{"formula": "PbHfO4", "sg": "P2/c", "xc": "r²SCAN", "magnetization M [μB per atom]": 0.00}
{"formula": "SrTeSe3", "sg": "Pnma, orthorhombic", "xc": "r2SCAN+rVV10", "magnetization M [μB per atom]": 0.00}
{"formula": "TaBe", "sg": "Fd-3m", "xc": "r²SCAN", "magnetization M [μB per atom]": 0.00}
{"formula": "Bi8Ga14ZrRuO36", "sg": "P2", "xc": "r2SCANh", "magnetization M [μB per atom]": 0.00}
{"formula": "Ti9Ta3Sn3C8Bi3", "sg": "Pm, monoclinic", "xc": "r²SCAN", "magnetization M [μB per atom]": 0.00}
{"formula": "Mg3Rh6Ga2Bi", "sg": "I4/mmm", "xc": "r²SCAN", "magnetization M [μB per atom]": 0.00}
{"formula": "FeTi2O6", "sg": "P42/mnm, tetragonal", "xc": "r2SCAN+U", "magnetization M [μB per atom]": 0.00}
{"formula": "potassium monosilicide (KSi)", "sg": "P-43n, cubic", "xc": "HSE06", "magnetization M [μB per atom]": 0.00}
{"formula": "2H delafossite copper(I) chromite", "xc": "r2SCAN+U", "magnetization M [μB per atom]": 0.00}
{"formula": "Ta2S", "sg": "P4/mmm", "xc": "r2SCAN+rVV10", "magnetization M [μB per atom]": 0.00}
{"formula": "KLiSn2", "sg": "I41/acd, tetragonal", "xc": "LDA", "magnetization M [μB per atom]": 0.00}
{"formula": "InNbMoO7", "sg": "P21/m", "xc": "r2SCAN+rVV10", "magnetization M [μB per atom]": 0.00}
{"formula": "Mg12AlB17O39", "sg": "I-4", "xc": "r²SCAN", "magnetization M [μB per atom]": 0.00}
{"formula": "NiV11O18", "sg": "P1", "xc": "r²SCAN", "remark": "the magnetic order is undecided", "magnetization M [μB per atom]": 0.63}
{"formula": "Na2AuAs", "sg": "Cmcm", "xc": "r²SCAN", "magnetization M [μB per atom]": 0.00}
{"formula": "Cs4VMo3(SO4)8", "sg": "P-3, trigonal", "xc": "r2SCAN+U", "remark": "the magnetic order is undecided", "magnetization M [μB per atom]": 0.23}
{"formula": "ScTi2Mo2Ru2", "sg": "R-3m, rhombohedral", "xc": "r²SCAN", "magnetization M [μB per atom]": 0.00}
{"formula": "lanthanum(III) molybdate (La2Mo3O12)", "sg": "C2/c, monoclinic", "xc": "r2SCAN+U", "magnetization M [μB per atom]": 0.00}
{"formula": "RhTi3V4S14", "sg": "P3, trigonal", "xc": "r²SCAN", "magnetization M [μB per atom]": 0.32}
{"formula": "Ca2Pd6B", "sg": "Fm-3m, cubic", "xc": "r²SCAN", "magnetization M [μB per atom]": 0.00}
{"formula": "Ba4Sr2Hf4Nb4O19", "sg": "I4/mmm, tetragonal", "xc": "r²SCAN", "magnetization M [μB per atom]": 0.00}
{"formula": "Mg2RhB6", "sg": "Pbam, orthorhombic", "xc": "r²SCAN", "magnetization M [μB per atom]": 0.00}
{"formula": "CaNi3B2", "sg": "P6/mmm", "xc": "PBEsol", "magnetization M [μB per atom]": 0.00}
{"formula": "Sb2AsS2", "sg": "C2/m, monoclinic", "xc": "HSE06+D3", "magnetization M [μB per atom]": 0.00}